r2SCAN+U run on CuCo2O4 (I41/amd) finished: calculated least direct gap = 1.34 eV; vs experiment: CuCo2O4 (spinel, Fd-3m): optical gap 1.38 eV (powder, direct transition, 32 nm crystallites, diffuse reflectance)